AgHgBiF6 (silver mercury bismuth fluoride) [P3, trigonal] by PBEsol -> incompressibility 96 GPa
ZrTa2TiB4 (zirconium tantalum titanium boride) [Pmm2, orthorhombic] by r2SCAN -> electron-phonon coupling constant λ 0.322, 300 K electron mean free path 8.836 nm
PtGe [R-3m] by AM05 -> density of electronic states g(E) within roughly 0.2 eV on either side of the Fermi level 0.347 states/eV per atom, average Fermi velocity 10.11 10⁵ m/s
Zr-Cu-Ga compound ZrCu2Ga [Fm-3m, cubic], -1.5% uniaxial strain along [111] by HSE06 -> min. optical phonon freq. at Γ (imag. as negative) 141.9 1/cm
Ba3B2Sn3O12 [P-62m, hexagonal] by SevenNet-0 (machine-learned potential) -> c44 33.39 GPa, Hill-averaged Poisson ratio 0.336, isotropic aggregate V_P 5.687 km s⁻¹, S-wave velocity of the polycrystalline material 2.823 km s⁻¹, Debye temperature derived from elastic moduli 387.5 K
GaAl4P3As2 [R3m, rhombohedral] by MACE-MPA-0 (machine-learned potential) (remark: without LO-TO splitting) -> ω_max(Γ) 432 1/cm
K2SnF6 (potassium hexafluorostannate(IV)) [P-31m, trigonal] by HSE06 -> calculated electronic band gap 7.90 eV
Ni-Ag compound Ni4Ag [Immm, orthorhombic] by GAM -> volume per atom 12.7 Å^3/atom